Computed values

r2SCAN+D3(BJ) gives C18H8N4Te2 (space group C2/m) (at 1 GPa) a density of states within about 0.4 eV of the Fermi level of 0.123 states/eV per atom.
MVS predicts that Ni$_5$Al$_6$ (space group Immm, #71) ((001)-plane biaxial strain: -1%) has a density of states within about 0.4 eV of the Fermi level of 0.392 states/eV per atom.
LDA gives Si$_3$C$_2$Ge (space group C222, #21) (under an applied pressure of 3 GPa) a density of states within about 0.4 eV of the Fermi level of 0.107 states/eV per atom.
r²SCAN gives Fe$_7$Pt$_3$PdNi$_3$ (space group P4mm, #99) a density of states within about 0.4 eV of the Fermi level of 0.691 states/eV per atom, a spin polarisation near the Fermi level of -57.72 %, a shear modulus (Hill average) of 80.95 GPa, a Young's modulus (Hill average) of 213.9 GPa, an elastic constant C11 of 341.0 GPa and an elastic constant C12 of 95.57 GPa.
SOGGA predicts that La4AgPdSn8 (space group Cm) has a density of states within about 0.4 eV of the Fermi level of 0.414 states/eV per atom.
GGA-PBEsol predicts that CmPd$_3$ (space group Pm-3m, #221) has a density of states within about 0.4 eV of the Fermi level of 0.647 states/eV per atom and a largest spin moment on one atom of 6.682 μB.
TM gives V$_3$CoGaTe$_8$ (space group R3m, #160) (remark: doubtful: the cell's symmetry or starting geometry may have kept it from a lower structure) a density of states within about 0.4 eV of the Fermi level of 0.377 states/eV per atom, a spin polarisation near the Fermi level of 52.42 % and a largest spin moment on one atom of 1.507 μB.
rVV10 gives PtCu15 (space group P-6m2) a density of states within about 0.4 eV of the Fermi level of 0.350 states/eV per atom.
PBEsol+SOC gives Y$_6$P$_2$SbAs$_3$ (space group Cm, #8) a density of states within about 0.4 eV of the Fermi level of 0.156 states/eV per atom.
SCAN gives Cu$_3$AsS$_3$Se (space group Cm, #8) a density of states within about 0.4 eV of the Fermi level of 0.230 states/eV per atom.
vdW-DF-cx gives SrIn$_5$O$_8$ (space group F-43m, #216) a density of states within about 0.4 eV of the Fermi level of 0.090 states/eV per atom.
HSE12s gives NbV$_2$W$_9$ (space group Immm, #71) a density of states within about 0.4 eV of the Fermi level of 0.357 states/eV per atom.
WC predicts that CrTe$_2$ (chromium ditelluride) (space group C2/m, #12) (magnetic configuration: parallel) has a density of states within about 0.4 eV of the Fermi level of 0.499 states/eV per atom, a spin polarisation near the Fermi level of 47.89 % and a largest spin moment on one atom of 2.644 μB.
r²SCAN gives LuCu$_2$O$_4$ (space group I4$_1$/a, #88) (uniaxial strain ε = -1% along [001]) a density of states within about 0.4 eV of the Fermi level of 0.243 states/eV per atom, a spin polarisation near the Fermi level of 88.77 %, a largest spin moment on one atom of 0.322 μB, an energy relative to the unstrained cell of 1.220 meV/atom and a uniaxial stress, positive in tension of -3.437 GPa.
HSE06+D3(BJ) gives Mo$_2$NbSnS$_8$ (space group Amm2, #38) a density of states within about 0.4 eV of the Fermi level of 0.245 states/eV per atom.
HISS predicts that TaW$_3$S$_4$Se$_4$ (space group Imm2, #44) ((010)-plane biaxial strain: -1.6%) has a density of states within about 0.4 eV of the Fermi level of 0.216 states/eV per atom.
GGA-PBEsol gives MgMnCu$_4$Zn$_2$ (space group P4/mmm, #123) ((100)-plane biaxial strain: -3%) a density of states within about 0.4 eV of the Fermi level of 0.365 states/eV per atom, a largest spin moment on one atom of 3.302 μB, an energy relative to the unstrained cell of 18.72 meV/atom and a mean in-plane stress, positive in tension of -8.011 GPa.
LDA gives SnPt$_3$Te$_8$ (space group P-3m1, #164) ((0001)-plane biaxial strain: +2%) a density of states within about 0.4 eV of the Fermi level of 0.404 states/eV per atom.
r2SCAN+D3(BJ)-ATM gives GaAl$_2$B$_5$N$_8$ (space group P3m1, #156) (remark: doubtful: the average over energy may be far from the value at the Fermi level itself, and can even change the other way) a density of states within about 0.4 eV of the Fermi level of 0.062 states/eV per atom.
r2SCAN+rVV10 predicts that Y$_3$Pd$_2$Al$_7$ (space group R-3m, #166) has a density of states within about 0.4 eV of the Fermi level of 0.447 states/eV per atom.
GGA-PBEsol gives Ni$_{12}$AlP$_3$ (space group P4/mmm, #123) ((100)-plane biaxial strain: +1.6%) a density of states within about 0.4 eV of the Fermi level of 0.763 states/eV per atom, an energy relative to the unstrained cell of 4.801 meV/atom and a mean in-plane stress, positive in tension of 4.388 GPa.
r2SCAN+rVV10 predicts that NiTa$_2$H$_{12}$ (space group P-1, #2) has a density of states within about 0.4 eV of the Fermi level of 0.161 states/eV per atom.
r²SCAN predicts that Cu12Ga3Ge (space group Fmm2) (+1% biaxial strain in the (100) plane, other dimensions held) has a density of states within about 0.4 eV of the Fermi level of 0.293 states/eV per atom, an energy relative to the unstrained cell of 2.258 meV/atom and a mean in-plane stress, positive in tension of 3.202 GPa.
rVV10 gives C$_{14}$H$_{12}$N$_2$Se$_4$ (space group P-1, #2) a density of states within about 0.4 eV of the Fermi level of 0.110 states/eV per atom.
vdW-DF2 gives Ti$_4$Pt$_2$In$_5$ (space group P2/m, #10) (in the Hf$_4$Pt$_2$In$_5$ lattice) a density of states within about 0.4 eV of the Fermi level of 0.913 states/eV per atom.
rVV10 predicts that TaPt$_3$S$_3$Se$_5$ (space group P3m1, #156) has a density of states within about 0.4 eV of the Fermi level of 0.346 states/eV per atom, a shear modulus (Hill average) of 27.37 GPa, a Young's modulus (Hill average) of 68.82 GPa, an elastic constant C11 of 145.8 GPa, an elastic constant C12 of 45.75 GPa and an elastic constant C13 of 27.30 GPa.
GGA-PBEsol gives Hf3Co2Ti2Si5 (space group Pmm2) a density of states within about 0.4 eV of the Fermi level of 0.727 states/eV per atom.
GGA-PBEsol gives Y$_2$FeC (space group Immm, #71) (ferromagnetic (001) planes stacked antiferromagnetically) a density of states within about 0.4 eV of the Fermi level of 0.863 states/eV per atom, a largest spin moment on one atom of 0.714 μB and an energy relative to the ferromagnetic start of 7.02 meV per Fe atom.
r²SCAN predicts that Ti$_2$V$_6$C$_4$AsP$_3$ (space group Cm, #8) has a density of states within about 0.4 eV of the Fermi level of 0.390 states/eV per atom.
vdW-DF3-opt2 gives Zr$_5$O$_8$ (space group R-3m, #166) a density of states within about 0.4 eV of the Fermi level of 0.236 states/eV per atom.
LDA predicts that Sr4Cu6AlGa (space group Fmm2) has a density of states within about 0.4 eV of the Fermi level of 0.559 states/eV per atom.
r2SCAN+SOC gives Ti6RuTeSe (space group P-62c) a density of states within about 0.4 eV of the Fermi level of 0.865 states/eV per atom and an energy relative to the P-6 order of 18.70 meV/atom.